formula & symmetry & theory & compression modulus [GPa] \\
\hline
Hf$_{2}$ZrS$_{2}$Se$_{4}$ & C2/m, #12 & rVV10 & 36 \\
Sc$_{2}$Sn & P6$_{3}$/mmc, #194 & SevenNet-l3i5 (machine-learned potential) & 64 \\
Zr$_{2}$AsP & R3m, #160 & PBEsol & 138 \\
Ba$_{4}$AsSe$_{2}$Cl & P2/m, #10 & PET-MAD-S 1.6+D3(BJ) (machine-learned potential) & 35 \\
Cu$_{4}$SiGeS$_{4}$Te$_{2}$ & Cm, #8 & MACE-MPA-0 (machine-learned potential) & 55 \\
SbTe$_{5}$ & P2/m, #10 & PET-OMAD-S (machine-learned potential) & 43 \\
Zn$_{3}$S$_{2}$Te & I-4m2, #119 & PBEsol & 67 \\
Zn3STe2 & P3m1 & PET-OMat-S (machine-learned potential) & 48 \\
tungsten diarsenide & P6$_{3}$/mmc, #194 & AM05 & 119 \\
CoNi7 & Fm-3m & EAM (force field) & 180 \\
CaAg$_{5}$Mg & I-4m2, #119 & PBEsol & 77 \\
Mg2AuN & R3m & PBEsol & 97 \\